Calculations on Ge5Sn (I-4m2) (-0.75% uniaxial strain along [001]) with DFT (PBE) yield an atomic volume of 26 Å^3/atom.